formula, space group, case, theory, remark, result
ordered In0.5Ga0.5Sb, #156, "(11-20)-oriented surface, film thickness 6.7 Å", DFT (PBEsol), -, mean distance to the nearest neighbour 2.687 Å; distance between the film's outermost nuclei 5.109 Å; shortest distance between two atoms 2.622 Å
ordered Ga0.5Al0.5N, #156, "(11-20)-oriented surface, film thickness 6.3 Å", DFT (PBE), -, electron affinity 3.68 eV
hafnium tetrachloride (HfCl4), #2, "v_Cl⁰ center (2-fold site), 30-atom host supercell, Cl-rich regime", PET-OMat-S+D3(BJ) (machine-learned potential), -, formation energy 3.74 eV
ordered InSe0.5S0.5, #160, "2D sheet, 2-layer", r2SCAN+D4, -, ionization energy 6.01 eV
Mn3W, Fm-3m, -, DFT (PBEsol), -, formation energy 0.06 eV per atom
Hf2ZrSe6, C2/m, "sheet, 2 layers", DFT-LDA, -, electron affinity 5.39 eV
As2O5, Fdd2, "neutral O vacancy (site 3 of 3), 28-atom cell, O-rich", DFT (PBE), doubtful: it includes the strain energy of another functional's geometry, formation energy 1.78 eV
orthorhombic NiGe, Pnma, "(001) surface, 11.5 Å film", RPBE, -, work function 4.06 eV